Task: estimate the r2SCAN result for an O atom (bonded to 1 In and 3 Zn; 3.78 Å from the defect) at an O vacancy (charge 0; the missing O was bonded to 2 In and 2 Zn; nearest metals In at 1.9 Å, In at 1.9 Å, Zn at 2.2 Å, Zn at 2.3 Å and Ga at 3.4 Å) in a-InGaZnO₄ model prepared by cooling at 3 K/ps (remark: not checked against measurements; a learned potential made the glass; with the core hole its sign may differ).
Answer: ΔEB(O 1s, initial state) with respect to the pristine-film O average 0.00 eV and O 1s binding energy shift in the initial-state approximation, relative to the same atom without the defect 0.01 eV